NaMg2InSe3S [No. 8] | r2SCAN | highest Γ-point phonon frequency of the simulation cell: 318.3 cm-1 | energy of mixing ΔE_mix (reference states: NaMg2InSe4 and NaMg2InS4, both in space group I-42m): 1.837 meV atom⁻¹
CaAuP [No. 38] | PET-OMAD-S (machine-learned potential) | highest Γ-point phonon frequency of the simulation cell: 335.2 cm-1
Ba3Ca3Bi2SbH3 [No. 155] | SevenNet-0 (machine-learned potential) | highest Γ-point phonon frequency of the simulation cell: 776.4 cm-1 | energy of mixing ΔE_mix (reference states: BaCaBiH and BaCaSbH, both in space group P-6m2): 0.985 meV atom⁻¹
ordered Hf0.5Ti0.5RhAs [No. 115] | HSE06 | highest Γ-point phonon frequency of the simulation cell: 275.0 cm-1 | energy of mixing ΔE_mix (reference states: TiRhAs and HfRhAs, both in space group F-43m): 10.08 meV atom⁻¹